compound; space group; method; result
trigonal CoF6MgNi; P-31c; r²SCAN+U; "rms displacement at 298 K (Mg, c) 0.088 Å; rms displacement at 298 K (Mg, perpendicular to c) 0.074 Å; rms displacement at 298 K (Ni, c) 0.070 Å; rms displacement at 298 K (Ni, perpendicular to c) 0.071 Å; rms displacement at 298 K (Co, c) 0.093 Å; rms displacement at 298 K (Co, perpendicular to c) 0.071 Å"
ZrSnF6; P2/c; r²SCAN+rVV10; "rms displacement at 298 K (Zr, a) 0.076 Å; rms displacement at 298 K (Zr, b) 0.089 Å; rms displacement at 298 K (Zr, c) 0.070 Å; rms displacement at 298 K (Sn, a) 0.098 Å; rms displacement at 298 K (Sn, b) 0.106 Å; rms displacement at 298 K (Sn, c) 0.097 Å"
rhombohedral B6CdO18Sr6Zr; R-3; r²SCAN; "rms displacement at 298 K (B, c) 0.082 Å; rms displacement at 298 K (B, perpendicular to c) 0.082 Å; rms displacement at 298 K (O, c) 0.094 Å; rms displacement at 298 K (O, perpendicular to c) 0.102 Å"
orthorhombic LaNOSr; Pmma; r²SCAN; "rms displacement at 298 K (O, a) 0.094 Å; rms displacement at 298 K (O, b) 0.101 Å; rms displacement at 298 K (O, c) 0.105 Å; rms displacement at 298 K (N, a) 0.099 Å; rms displacement at 298 K (N, b) 0.098 Å; rms displacement at 298 K (N, c) 0.103 Å"
F2Mg3O4Si norbergite; -; r²SCAN; "rms displacement at 298 K (Mg, a) 0.071 Å; rms displacement at 298 K (Mg, b) 0.073 Å; rms displacement at 298 K (Mg, c) 0.072 Å; rms displacement at 298 K (Si, a) 0.064 Å; rms displacement at 298 K (Si, b) 0.062 Å; rms displacement at 298 K (Si, c) 0.054 Å"
tetragonal BaCl2Hg2O2; P4/mbm; r²SCAN; "rms displacement at 298 K (Cl, c) 0.125 Å; rms displacement at 298 K (Cl, perpendicular to c) 0.156 Å"
tetragonal Ba2CoO6Sb; I4/mmm; r²SCAN+U; "rms displacement at 298 K (O, c) 0.081 Å; rms displacement at 298 K (O, perpendicular to c) 0.083 Å"
monoclinic Ba4La2O12RuSb; C2/m; r²SCAN; "rms displacement at 298 K (Ru, a) 0.059 Å; rms displacement at 298 K (Ru, b) 0.060 Å; rms displacement at 298 K (Ru, c) 0.058 Å; rms displacement at 298 K (Sb, a) 0.058 Å; rms displacement at 298 K (Sb, b) 0.057 Å; rms displacement at 298 K (Sb, c) 0.058 Å"
orthorhombic BeHgSe2; Pna2_1; r²SCAN; "rms displacement at 298 K (Hg, a) 0.148 Å; rms displacement at 298 K (Hg, b) 0.143 Å; rms displacement at 298 K (Hg, c) 0.138 Å; rms displacement at 298 K (Be, a) 0.109 Å; rms displacement at 298 K (Be, b) 0.107 Å; rms displacement at 298 K (Be, c) 0.107 Å"
YBiO3; Pnma; r²SCAN; "rms displacement at 298 K (Y, a) 0.072 Å; rms displacement at 298 K (Y, b) 0.069 Å; rms displacement at 298 K (Y, c) 0.072 Å; rms displacement at 298 K (Bi, a) 0.075 Å; rms displacement at 298 K (Bi, b) 0.090 Å; rms displacement at 298 K (Bi, c) 0.073 Å"
K2NiF4-type Rb2MgF4; I4/mmm; r²SCAN; "rms displacement at 298 K (Rb, c) 0.110 Å; rms displacement at 298 K (Rb, perpendicular to c) 0.112 Å; rms displacement at 298 K (Mg, c) 0.092 Å; rms displacement at 298 K (Mg, perpendicular to c) 0.086 Å; rms displacement at 298 K (F, c) 0.111 Å; rms displacement at 298 K (F, perpendicular to c) 0.112 Å"
orthorhombic Ga2NiTb; Cmcm; r²SCAN; "rms displacement at 298 K (Tb, a) 0.083 Å; rms displacement at 298 K (Tb, b) 0.078 Å; rms displacement at 298 K (Tb, c) 0.079 Å; rms displacement at 298 K (Ni, a) 0.074 Å; rms displacement at 298 K (Ni, b) 0.084 Å; rms displacement at 298 K (Ni, c) 0.084 Å"
monoclinic CaCd2O4Rb2; C2/m; r²SCAN; "rms displacement at 298 K (Cd, a) 0.112 Å; rms displacement at 298 K (Cd, b) 0.094 Å; rms displacement at 298 K (Cd, c) 0.108 Å; rms displacement at 298 K (O, a) 0.110 Å; rms displacement at 298 K (O, b) 0.100 Å; rms displacement at 298 K (O, c) 0.105 Å"
Ba2MgH6; P-3m1; r²SCAN; "rms displacement at 298 K (Ba, c) 0.092 Å; rms displacement at 298 K (Ba, perpendicular to c) 0.096 Å; rms displacement at 298 K (Mg, c) 0.117 Å; rms displacement at 298 K (Mg, perpendicular to c) 0.089 Å; rms displacement at 298 K (H, c) 0.162 Å; rms displacement at 298 K (H, perpendicular to c) 0.165 Å"
trigonal CoF6SrZn; P-31c; r²SCAN+U; "rms displacement at 298 K (Sr, c) 0.085 Å; rms displacement at 298 K (Sr, perpendicular to c) 0.105 Å; rms displacement at 298 K (Zn, c) 0.112 Å; rms displacement at 298 K (Zn, perpendicular to c) 0.092 Å; rms displacement at 298 K (Co, c) 0.113 Å; rms displacement at 298 K (Co, perpendicular to c) 0.089 Å"
orthorhombic AlCa2GaO5; Ima2; r²SCAN; "rms displacement at 298 K (Al, a) 0.095 Å; rms displacement at 298 K (Al, b) 0.057 Å; rms displacement at 298 K (Al, c) 0.057 Å; rms displacement at 298 K (O, a) 0.076 Å; rms displacement at 298 K (O, b) 0.077 Å; rms displacement at 298 K (O, c) 0.083 Å"